transition-state theory on ωB97M-V//r2SCAN+rVV10 run on unpassivated a-HfO₂ slab without adsorbates, reaction Ru(tmm)(CO)3 → Ru(tmm)(CO)2* + CO (Ru(tmm)(CO)3 = tricarbonyl(trimethylenemethane)ruthenium), in-plane cell area 1.19 nm², pressure of the gas 10 Pa (remark: not checked against measurements; one patch of a glass that a learned potential made) finished: Arrhenius activation energy for desorption of the gaseous product at 250 °C = 0.30 eV, log10 of the desorption rate constant of the gaseous product in s⁻¹ at 250 °C = 12.1
transition-state theory on r2SCAN+rVV10 run on methylated amorphous SiO₂ with 2.8 Si-CH₃/nm² and 1.4 OH/nm² (model of SiOCH), reaction O-H* + Ru(acac)2(CO)2 → O-Ru(acac)(CO)2* + Hacac (Ru(acac)2(CO)2 = bis(acetylacetonato)dicarbonylruthenium) at a full inhibitor layer of acetic acid (bound by AcOH + OH* → C2H3O2* + H2O; 0.7 per nm²), in-plane cell area 1.45 nm², pressure of the gas 10 Pa (remark: not checked against measurements; one patch of a glass that a learned potential made; the slab may have a lower form; with estimated vibrations) finished: Arrhenius activation energy for desorption of the gaseous product at 250 °C = 0.85 eV, log10 of the frequency factor for desorption of the gaseous product in s⁻¹ at 250 °C = 18.8, log10 of the desorption rate constant of the gaseous product in s⁻¹ at 250 °C = 10.7